First-principles data

Within DFT-r2SCAN, a neutral interstitial oxygen atom in Sn2SiGe3 (P3m1) (24-site supercell) is found to have a N(E) within ~0.4 eV of EF of 0.039 states/eV per atom.
A neutral Ga vacancy (4-fold site) in NaGa4 (I4/mmm) (25-atom cell) was studied in DFT-PBEsol, where its N(E) within ~0.4 eV of EF equals 0.287 states/eV per atom.
Within revPBE+D3(BJ), a neutral Cd vacancy in CdZn5 (P-6m2) (24-atom cell) is found to have a N(E) within ~0.4 eV of EF of 0.275 states/eV per atom.
Within DFT (LDA), Cu3Au-type Ag3In (remark: doubtful: the k-mesh, or the interpolation on it, may be too coarse) is found to have a N(E) within ~0.4 eV of EF of 0.305 states/eV per atom.